## ZrMoSb (space group Pnma)
r²SCAN results
energy liberated on incorporation of F$_2$: 9.44 eV per molecule
first-step gravimetric F$_2$ capacity: 10.9 %

## Zr$_5$Sb$_4$ (space group P6$_3$/mcm)
r²SCAN results
remark: the crystal is unstable
energy liberated on incorporation of F$_2$: 9.88 eV per molecule